Computed values

crystal, space group, case, method, result
Pb2ZrTiO6, #160, "substitutional fluorine on the oxygen site (F_O), Wyckoff 9b, coordination shell 1 × Ti and 1 × Zr, mean distance 2.05 Å", HSE06, "nearest-neighbour distance d_NN of F (neighbour: Ti), charge +1 2.11 angstrom; magnitude of the F displacement from its lattice site for defect charge +1 0.07 angstrom; nearest-neighbour distance d_NN of F (neighbour: Ti), charge 0 2.09 angstrom; magnitude of the F displacement from its lattice site for defect charge 0 0.13 angstrom"
anatase TiO2, -, fluorine interstitial (F_i), HSE06, "nearest-neighbour distance d_NN of F (neighbour: Ti), charge -1 2.04 angstrom"
rhombohedral BaTiO3, -, substitutional fluorine on the oxygen site (F_O), HSE06, "nearest-neighbour distance d_NN of F (neighbour: Ti), charge +1 2.19 angstrom; magnitude of the F displacement from its lattice site for defect charge +1 0.05 angstrom; nearest-neighbour distance d_NN of F (neighbour: Ti), charge 0 2.14 angstrom; magnitude of the F displacement from its lattice site for defect charge 0 0.01 angstrom"